Computed values

[MACE-MPA-0 (machine-learned potential)] UAs (Fm-3m), (001) surface, 17.1 Å film: specific surface energy = 0.9 J m⁻²
[DFT (LDA)] BaRhB (P4/nmm), (100) surface, 9.7 Å film (remark: doubtful: it includes the strain energy of another functional's geometry): specific surface energy = 1.3 J m⁻²
[DFT-r2SCAN] (0 0 1) Rh2Ni surface (Pmmn, #59), 15.5 Å film: specific surface energy = 2.4 J m⁻²
[optB88-vdW] (11-20) BaAg2Al surface (R-3m, #166), 11.4 Å film (remark: doubtful: it includes the strain energy of another functional's geometry): specific surface energy = 0.8 J m⁻²
[optB88-vdW] CoPtNi2 (I4/mmm), (100) surface, 3.6 Å film (remark: doubtful: it includes the strain energy of another functional's geometry): specific surface energy = 2.5 J m⁻²
[PET-MAD-S 1.6 (machine-learned potential)] (11-20) Sc2In2S surface (R-3m, #166), 3.5 Å film: specific surface energy = 0.9 J m⁻²
[DFT-HSE06] (0 1 0) InAl3Sb4 surface (Cm, #8), 4.4 Å film: specific surface energy = 0.5 J m⁻²
[DFT-HSE06] (11-20) LiTl2GaF6 surface (P-3m1, #164), 5.9 Å film: specific surface energy = 0.1 J m⁻²
[DFT-HSE06] (1 0 0) NbVB surface (I4/mmm, #139), 6.6 Å film (remark: doubtful: it includes the strain energy of another functional's geometry): specific surface energy = 3.6 J m⁻²
[DFT-PBEsol] (1 0 0) Mg2SnSiAs4 surface (I-4, #82), 12.0 Å film: specific surface energy = 0.8 J m⁻²
[DFT-r2SCAN] ScAgZn2 (Fm-3m), (110) surface, 9.0 Å film: specific surface energy = 1.2 J m⁻²
[vdW-DF2] (0 1 0) Au3GeSb surface (P-1, #2), 6.2 Å film (remark: doubtful: it includes the strain energy of another functional's geometry): specific surface energy = 0.3 J m⁻²
[SOGGA] (10-10) MgYAu2 surface (P63/mmc, #194), 12.0 Å film (remark: doubtful: it includes the strain energy of another functional's geometry): specific surface energy = 1.6 J m⁻²
[DFT-PBEsol] (0 1 0) ZrTiSiGe surface (Pm, #6), 5.5 Å film: specific surface energy = 1.8 J m⁻²
[DFT-PBEsol] LaPtPdIn (R3m), (11-20) surface, 4.6 Å film: specific surface energy = 1.1 J m⁻²
[DFT-r2SCAN] (1 1 0) Mn3Co5Ni2 surface (P4/mmm, #123), 3.4 Å film (remark: not the ground state; doubtful: it includes the strain energy of another functional's geometry): specific surface energy = 1.7 J m⁻²